Computed values

DFT-HSE06 predicts that V_Ga near the interface of Si3N4 on the polar faces of Al0.25Ga0.75N (3.2 Å into the Al0.25Ga0.75N from interface 1, the metal face, (0001), of Al0.25Ga0.75N against Si3N4, site bonded to 4 N) (remark: one site in one model; a metastable level; a broken-symmetry spin state; this method missed its lab check) has a vertical charge transition level above the Al0.25Ga0.75N VBM (charge +1 → 0) of 1.37 eV, an energy gained by relaxing the defect in charge state 0 from the geometry of charge state +1 of 0.45 eV, a vertical charge transition level above the Al0.25Ga0.75N VBM (charge 0 → +1) of 0.34 eV, an energy gained by relaxing the defect in charge state +1 from the geometry of charge state 0 of 0.58 eV and a ΔQ between the relaxed geometries of charge states +1 and 0 of 2.0 amu^½ Å.